DFT results

At the r2SCAN+U level, AcCoF6 [C2/m, no. 12] shows a dNN(Co–F) of 1.85 angstrom and a dNN(Ac–F) of 2.62 angstrom.
At the DFT (r2SCAN) level, AgAl5 [P4/mmm, no. 123] shows a distance between nearest aluminum atoms of 2.81 angstrom and a dNN(Ag–Al) of 2.84 angstrom.
At the DFT (r2SCAN) level, Ti4Pd3Pt [Pmmm, no. 47] shows a dNN(Ti–Pd) of 2.71 angstrom and a dNN(Ti–Pt) of 2.73 angstrom.
According to DFT (r2SCAN), ZrZn2Ge [I4/mmm] has a distance between nearest zinc atoms of 2.62 angstrom, a distance between nearest germanium atoms of 2.79 angstrom and a dNN(Zr–Zn) of 2.82 angstrom.
At the DFT (r2SCAN) level, Sr3CaTc2N6 [P-3m1] shows a dNN(Tc–N) of 1.76 angstrom, a dNN(Ca–N) of 2.38 angstrom and a dNN(Sr–N) of 2.61 angstrom.
According to DFT (r2SCAN), La4RuSn8 [Pmm2, no. 25] has a dNN(Ru–Sn) of 2.59 angstrom, a distance between nearest tin atoms of 2.95 angstrom and a dNN(La–Sn) of 3.31 angstrom.
According to DFT (r2SCAN), Co2GaGe [P4/mmm] has a dNN(Co–Ge) of 2.46 angstrom and a dNN(Co–Ga) of 2.52 angstrom.
At the r2SCAN+rVV10 level, FrKTe5 [Cm, no. 8] shows a distance between nearest tellurium atoms of 2.79 angstrom, a dNN(K–Te) of 3.74 angstrom and a dNN(Fr–Te) of 3.79 angstrom.
At the DFT (r2SCAN) level, CdCrPa2O8 [I-4, no. 82] shows a dNN(Cr–O) of 1.80 angstrom, a dNN(Pa–O) of 2.16 angstrom and a dNN(Cd–O) of 2.20 angstrom.
At the DFT (r2SCAN) level, Pd12In3Sb [P4/mmm, no. 123] shows a dNN(Pd–In) of 2.81 angstrom, a distance between nearest palladium atoms of 2.82 angstrom and a dNN(Pd–Sb) of 2.82 angstrom.
At the DFT (r2SCAN) level, Au8In2Ge [Immm, no. 71] shows a distance between nearest gold atoms of 2.82 angstrom, a dNN(Au–In) of 2.82 angstrom and a dNN(Au–Ge) of 2.83 angstrom.
At the DFT (r2SCAN) level, Na2AgP4O12 [C2/c, no. 15] shows a dNN(P–O) of 1.48 angstrom, a dNN(Ag–O) of 2.12 angstrom and a dNN(Na–O) of 2.26 angstrom.